Calculations on In2PSb [P-4m2] (at 6 GPa) with r²SCAN yield a density of states within about 0.2 eV of the Fermi level of 0.347 states/eV per atom and a mean Fermi velocity of 10.76 10⁵ m/s.
Calculations on Co4Pt7 [P-1, triclinic] with LDA yield a spin polarisation near the Fermi level of -44.87 % and a largest spin moment on one atom of 1.903 μB.